Compound, Space group, Theory, Result
AgFe4Nb, "F-43m, No. 216", DFT-r2SCAN, net spin moment 1.4 μ_B/atom
BiCaTlF6, "P-31c, No. 163", DFT-r2SCAN, formation enthalpy -2.9 eV/atom
Ni4Nb2O9, Pbcn, DFT-HSE06, "calculated smallest direct band-gap energy E_g,dir 3.97 eV"
GaRhNiFe, "F-43m, No. 216", DFT-r2SCAN, per-atom electron population of the occupied Fe(3d) states 6.5; occupied Fe 3d band center relative to the Fermi level -3.84 eV; per-atom electron population of the occupied Ni(3d) states 8.9; occupied Ni 3d band center relative to the Fermi level -2.29 eV; per-atom electron population of the occupied Rh(4d) states 8.4; occupied Rh 4d band center relative to the Fermi level -3.33 eV